DFT-PBEsol run on ScRuPd (space group Imma) finished: density of states within about 0.2 eV of the Fermi level = 0.768 states/eV per atom
GW (G0W0 from PBEsol) run on Li2CdGeO4 (space group C2/m) finished: calculated band gap = 3.7 eV
DFT-PBE run on Ta4Co2B (space group Fd-3m) finished: lattice constant a = 11.76 Å
DFT-PBEsol run on ZnSiN2 (space group P3m1), +3.6% biaxial strain in the (0001) plane, other dimensions held finished: calculated smallest direct gap = 0.348 eV